Computed values

With r2SCAN+rVV10+SOC, we obtain for CdMg3TeSSe2 (Amm2) (remark: doubtful: it includes the strain energy of another functional's geometry) a ΔEf of -1.20 eV per atom.